Computed values

indium gallium oxide (amorphous, 2 In per 1 Ga), In atom (with a share of the trapped electrons; neighbours O at 2.17, 2.19, 2.22 and 2.29 Å; nearest metal In at 2.97 Å; 3.59 Å from the defect) at interstitial H (charge -1; as a hydroxyl; nearest metals In at 2.4 Å, In at 2.6 Å, In at 2.7 Å, In at 2.8 Å and Ga at 3.1 Å); LAK ΔSCF on r2SCAN geometries (remark: not checked against measurements; a learned potential made the glass; metals trap two of the electrons, and in HSE06 such forms are almost never as stable as charge +1; without the cell's charged background, about 0.2 eV higher per unit of positive charge); XPS chemical shift ΔE_b of the In 3d level relative to its mean in the defect-free film: -0.35 eV
indium zinc oxide (amorphous, 1 In per 1 Zn), In atom (neighbours O at 2.04, 2.09, 2.31 and 2.37 Å; H at 1.70 Å; nearest metal Zn at 3.14 Å; 1.7 Å from the defect) at an O vacancy holding one H (charge -1; as H on metal; the missing O was bonded to 4 In; nearest metals In at 1.9 Å, In at 2.1 Å, In at 2.3 Å, In at 2.6 Å and Zn at 3.1 Å); r2SCAN ΔSCF (remark: not checked against measurements; a learned potential made the glass; it may ionize in a larger cell; metals trap two of the electrons, and in HSE06 such forms are almost never as stable as charge +1; without the cell's charged background, about 0.2 eV higher per unit of positive charge); XPS chemical shift ΔE_b of the In 3d level relative to its mean in the defect-free film: -0.28 eV
InGaZnO4 quenched into the amorphous state at 3 K ps⁻¹, In atom (neighbours O at 2.06, 2.06, 2.15, 2.20 and 2.26 Å; nearest metal Ga at 3.17 Å; 2.33 Å from the defect) at an O vacancy (charge +2; the missing O was bonded to 3 In; nearest metals In at 1.9 Å, In at 2.3 Å, In at 2.3 Å, Ga at 3.0 Å and Ga at 3.5 Å); HSE06 ΔSCF on r2SCAN geometries (remark: not checked against measurements; a learned potential made the glass; without the cell's charged background, about 0.2 eV higher per unit of positive charge); XPS chemical shift ΔE_b of the In 3d level relative to its mean in the defect-free film: 0.13 eV
indium gallium oxide (amorphous, 3 In per 1 Ga), In atom (neighbours O at 2.05, 2.15, 2.19, 2.19, 2.35 and 2.64 Å; nearest metal Ga at 3.04 Å; 3.16 Å from the defect) at interstitial H (charge +1; as a hydroxyl; nearest metals In at 2.5 Å, In at 2.7 Å, In at 2.7 Å, Ga at 2.8 Å and Ga at 2.9 Å); r2SCAN ΔSCF (remark: not checked against measurements; a learned potential made the glass; includes a lasting rearrangement of the glass; without the cell's charged background, about 0.2 eV higher per unit of positive charge); XPS chemical shift ΔE_b of the In 3d level relative to its mean in the defect-free film: 0.13 eV
amorphous In-Ga-Zn oxide (In:Ga:Zn = 2:1:3), metal with a share of the trapped electrons at interstitial H (charge -1; with two electrons trapped on metals); r2SCAN ΔSCF (remark: not checked against measurements; a learned potential made the glass; without the cell's charged background, about 0.2 eV higher per unit of positive charge; some sites may ionize in a larger cell; most sites include a lasting rearrangement of the glass; most sites are probably less stable than at charge +1); In 3d XPS binding-energy shift from the element's average in the defect-free film (mean over 6 In-occupied sites): -0.26 eV; minimum In 3d core-level shift (CLS) across 6 In sites, referenced to the mean In binding energy in the defect-free film: -0.65 eV; highest indium 3d binding-energy shift among the 6 sites occupied by indium, with that element's mean in the defect-free film taken as zero: 0.17 eV
bixbyite indium(III) oxide (space group Ia-3), complex formed by an In-site vacancy and a F dopant on an O site, charge -2, on the In site with 6 O at 2.18 Å, atom: In with 5 O at 2.10 to 2.24 Å and 1 F at 2.21 Å, 2.2 Å from the defect; r2SCAN ΔSCF (remark: such values missed their lab check, which had only other elements); In 3d BE shift referenced to the same crystallographic site in the pristine host: -0.52 eV; In 3d core-level shift with respect to the site-averaged pristine bulk value: -0.50 eV; initial-state term of ΔE_B(In 3d) (defective minus perfect crystal, same site): -0.57 eV; screening contribution to the In 3d binding-energy shift with respect to the corresponding site in the pristine crystal: 0.05 eV
amorphous In-Ga-Zn oxide (In:Ga:Zn = 4:1:1), In atom (neighbours O at 2.04, 2.12, 2.12 and 2.31 Å; H at 1.87 Å; nearest metal Zn at 3.19 Å; 1.87 Å from the defect) at an O vacancy holding one H (charge +1; as H on metal; the missing O was bonded to 3 In and 1 Zn; nearest metals In at 2.0 Å, In at 2.2 Å, Zn at 2.3 Å, In at 2.4 Å and Zn at 3.2 Å); r2SCAN ΔSCF (remark: not checked against measurements; a learned potential made the glass; without the cell's charged background, about 0.2 eV higher per unit of positive charge); XPS chemical shift ΔE_b of the In 3d level relative to its mean in the defect-free film: 0.19 eV
zinc-blende indium(III) phosphide, complex formed by H at an interstitial site and a P-site vacancy, charge 0, atom: In with 1 H at 2.01 Å and 3 P at 2.53 to 2.60 Å, 2.0 Å from the defect; r2SCAN ΔSCF (remark: such values missed their lab check, which had only other elements; one k-point can split like atoms by about 0.3 eV); ΔBE(In 3d) vs. defect-free bulk: 0.31 eV; In 3d initial-state CLS vs. defect-free bulk: 0.34 eV; final-state contribution to the In 3d core-level shift relative to the perfect crystal: -0.03 eV
amorphous In-Ga-Zn oxide (In:Ga:Zn = 4:2:3), In atom (with a share of the trapped electrons; neighbours O at 2.12, 2.13, 2.13 and 2.14 Å; nearest metal In at 2.89 Å; 2.88 Å from the defect) at interstitial H (charge -1; as a hydroxyl; nearest metals Zn at 2.4 Å, Zn at 2.4 Å, Ga at 2.5 Å, Zn at 2.6 Å and Ga at 2.8 Å); HSE06 ΔSCF on r2SCAN geometries (remark: not checked against measurements; a learned potential made the glass; it may ionize in a larger cell; metals trap two of the electrons, and in HSE06 such forms are almost never as stable as charge +1; without the cell's charged background, about 0.2 eV higher per unit of positive charge); XPS chemical shift ΔE_b of the In 3d level relative to its mean in the defect-free film: -0.53 eV
a-InGaZnO (In:Ga:Zn = 2:1:2), In atom (with a share of the trapped electrons; neighbours O at 2.12, 2.13, 2.16 and 2.26 Å; nearest metal Zn at 3.07 Å; 1.88 Å from the defect) at an O vacancy (charge 0; the missing O was bonded to 3 In; nearest metals In at 1.8 Å, In at 1.9 Å, In at 2.5 Å, In at 3.2 Å and Zn at 3.5 Å); r2SCAN ΔSCF (remark: not checked against measurements; a learned potential made the glass); XPS chemical shift ΔE_b of the In 3d level relative to its mean in the defect-free film: -0.04 eV
indium gallium oxide (amorphous, 1 In per 2 Ga), In atom (with a share of the trapped electrons; neighbours O at 2.14, 2.18 and 2.31 Å; nearest metal Ga at 2.70 Å; 3.66 Å from the defect) at interstitial H (charge -1; as a hydroxyl; nearest metals In at 2.6 Å, In at 2.8 Å, Ga at 2.9 Å, Ga at 3.0 Å and Ga at 3.4 Å); LAK ΔSCF on r2SCAN geometries (remark: not checked against measurements; a learned potential made the glass; metals trap two of the electrons, and in HSE06 such forms are almost never as stable as charge +1; without the cell's charged background, about 0.2 eV higher per unit of positive charge); XPS chemical shift ΔE_b of the In 3d level relative to its mean in the defect-free film: 0.32 eV
a-InGaZnO (In:Ga:Zn = 10:1:1), In atom (with a share of the trapped electrons; neighbours O at 2.13, 2.13 and 2.14 Å; nearest metal Zn at 2.92 Å; 2.63 Å from the defect) at an O vacancy holding one H (charge -1; as H on metal; the missing O was bonded to 4 In; nearest metals In at 2.2 Å, In at 2.4 Å, In at 2.5 Å, In at 2.6 Å and In at 2.6 Å); HSE06 ΔSCF on r2SCAN geometries (remark: not checked against measurements; a learned potential made the glass; it may ionize in a larger cell; metals trap two of the electrons, and in HSE06 such forms are almost never as stable as charge +1; without the cell's charged background, about 0.2 eV higher per unit of positive charge); XPS chemical shift ΔE_b of the In 3d level relative to its mean in the defect-free film: -0.18 eV
a-InGaZnO (In:Ga:Zn = 2:2:1), nearest metal to an H on metal at interstitial H (charge -1); LAK ΔSCF on r2SCAN geometries (remark: not checked against measurements; a learned potential made the glass; without the cell's charged background, about 0.2 eV higher per unit of positive charge; some sites aren't minima in HSE06; some sites include a lasting rearrangement of the glass; most sites probably have a lower form); In 3d XPS binding-energy shift from the element's average in the defect-free film (mean over 15 In-occupied sites): -0.19 eV; minimum In 3d core-level shift (CLS) across 15 In sites, referenced to the mean In binding energy in the defect-free film: -0.66 eV; highest indium 3d binding-energy shift among the 15 sites occupied by indium, with that element's mean in the defect-free film taken as zero: 0.45 eV; chemical shift of the In 3d binding energy with respect to its average in the defect-free film, averaged over the 5 In atoms bound to 4 O and 1 H: -0.28 eV; chemical shift of the In 3d binding energy with respect to its average in the defect-free film, averaged over the 8 In atoms bound to 5 O and 1 H: -0.16 eV
amorphous In-Ga-Zn oxide (In:Ga:Zn = 3:1:2), In atom (neighbours O at 2.05, 2.09, 2.09 and 2.11 Å; nearest metal Zn at 3.14 Å; 2.36 Å from the defect) at an O vacancy (charge +2; the missing O was bonded to 2 In and 2 Zn; nearest metals Zn at 2.1 Å, In at 2.4 Å, In at 2.5 Å, Zn at 2.5 Å and In at 3.2 Å); LAK ΔSCF on r2SCAN geometries (remark: not checked against measurements; a learned potential made the glass; without the cell's charged background, about 0.2 eV higher per unit of positive charge); XPS chemical shift ΔE_b of the In 3d level relative to its mean in the defect-free film: 0.57 eV
amorphous Al2O3 film on amorphous In3GaZn2O8, In atom (bonded to 5 O at 2.05 to 2.40 Å; 3.2 Å from the defect's centre; 5.5 Å into the amorphous In3GaZn2O8 from the interface) at an O vacancy (charge +2; 2.8 Å into the amorphous In3GaZn2O8 from the interface) in a stack; HSE06 ΔSCF (remark: atoms' shifts narrowly missed their lab check; one small model of the interface; includes a wider rearrangement of the stack; atoms move off their sites); In 3d binding energy shift with respect to the same atom without the defect: 0.38 eV
a-InGaZnO (In:Ga:Zn = 5:1:3), In atom (with a share of the trapped electrons; neighbours O at 2.15, 2.26, 2.29, 2.38 and 2.65 Å; nearest metal In at 3.04 Å; 4.92 Å from the defect) at an O vacancy holding one H (charge -1; as H on metal; the missing O was bonded to 3 In and 1 Zn; nearest metals In at 1.7 Å, Zn at 2.1 Å, In at 2.5 Å, In at 2.6 Å and In at 3.4 Å); LAK ΔSCF on r2SCAN geometries (remark: not checked against measurements; a learned potential made the glass; it may ionize in a larger cell; metals trap two of the electrons, and in HSE06 such forms are almost never as stable as charge +1; without the cell's charged background, about 0.2 eV higher per unit of positive charge); XPS chemical shift ΔE_b of the In 3d level relative to its mean in the defect-free film: -0.20 eV
amorphous Al2O3 film on amorphous InGaZnO4, In atom (bonded to 4 O at 2.06 to 2.12 Å; 2.5 Å from the defect's centre; 0.4 Å into the amorphous Al2O3 from the interface) at an O vacancy (charge +2; 2.0 Å into the amorphous Al2O3 from the interface) in a stack; HSE06 ΔSCF (remark: atoms' shifts narrowly missed their lab check; one small model of the interface; includes a wider rearrangement of the stack; not converged with the cell's size); In 3d binding energy shift with respect to the same atom without the defect: 0.59 eV
a-InGaZnO (In:Ga:Zn = 2:1:1), In atom (with a share of the trapped electrons; neighbours O at 2.23, 2.23, 2.23 and 2.25 Å; nearest metal Zn at 2.68 Å; 2.15 Å from the defect) at an O vacancy holding one H (charge -1; as H on metal; the missing O was bonded to 2 In and 2 Zn; nearest metals Zn at 1.5 Å, In at 2.1 Å, In at 2.2 Å, Zn at 2.4 Å and In at 3.4 Å); r2SCAN ΔSCF (remark: not checked against measurements; a learned potential made the glass; it may ionize in a larger cell; metals trap two of the electrons, and in HSE06 such forms are almost never as stable as charge +1; without the cell's charged background, about 0.2 eV higher per unit of positive charge); XPS chemical shift ΔE_b of the In 3d level relative to its mean in the defect-free film: -0.51 eV
indium zinc oxide (amorphous, 1 In per 3 Zn), In atom (with a share of the trapped electrons; neighbours O at 2.20, 2.28, 2.29 and 2.31 Å; nearest metal Zn at 2.73 Å; 1.7 Å from the defect) at an O vacancy holding one H (charge -1; as H on metal; the missing O was bonded to 3 In and 1 Zn; nearest metals In at 1.7 Å, Zn at 2.0 Å, Zn at 2.2 Å, Zn at 2.7 Å and Zn at 3.0 Å); r2SCAN ΔSCF (remark: not checked against measurements; a learned potential made the glass; it may ionize in a larger cell; metals trap two of the electrons, and in HSE06 such forms are almost never as stable as charge +1; without the cell's charged background, about 0.2 eV higher per unit of positive charge); XPS chemical shift ΔE_b of the In 3d level relative to its mean in the defect-free film: -0.30 eV
a-InGaZnO (In:Ga:Zn = 1:1:2), In atom (with a share of the trapped electrons; neighbours O at 2.18, 2.19, 2.31 and 2.32 Å; nearest metal In at 2.89 Å; 3.76 Å from the defect) at interstitial H (charge -1; as a hydroxyl; nearest metals Ga at 2.3 Å, Zn at 2.4 Å, Zn at 2.5 Å, Zn at 2.5 Å and In at 3.1 Å); LAK ΔSCF on r2SCAN geometries (remark: not checked against measurements; a learned potential made the glass; it may ionize in a larger cell; metals trap two of the electrons, and in HSE06 such forms are almost never as stable as charge +1; without the cell's charged background, about 0.2 eV higher per unit of positive charge); XPS chemical shift ΔE_b of the In 3d level relative to its mean in the defect-free film: -0.65 eV